Computed values

We ran r2SCAN+rVV10 on TlLuMg₃S₅ [P2₁/m, no. 11] and found that its bulk elastic modulus is 64 GPa.